orthorhombic Cd3ZnS3Se (#38) was studied in r2SCANh (remark: doubtful: it includes the strain energy of another functional's geometry), where its excess enthalpy over a mechanical mixture of Amm2 Zn4S3Se and Amm2 Cd4S3Se equals 7.851 meV per atom.